Compound, Symmetry, Method, Formation energy [eV per atom]
Ti2Y2Ge2N, I4/mmm, r2SCAN meta-GGA, -1.2
Nb8O9N7, P1, r2SCAN meta-GGA, -2.1
Nb2O3, C2/c, r2SCAN meta-GGA, -2.5
TaFeRuAl, P4/nmm, r2SCAN meta-GGA, -0.5